DFT results

When MgS (P4<sub>2</sub>/mnm, No. 136) is calculated with DFT-HSE06, the calculated E<sub>g</sub>^dir is 4.514 eV.

When RbScTe2 (R-3m) is calculated with DFT-PBEsol, the θ<sub>D</sub> from elastic constants is 205.6 K.

We ran DFT-PBEsol on MgZr<sub>2</sub>Au<sub>3</sub> (P4/mmm, No. 123) and found that its heat of formation is -0.57 eV/atom.

We ran SevenNet-l3i5 (machine-learned potential) on RhIr<sub>2</sub>Al<sub>4</sub> (R-3m, No. 166) (remark: without LO-TO splitting) and found that its highest phonon wavenumber at q = 0 (without LO–TO splitting) is 320 cm⁻¹.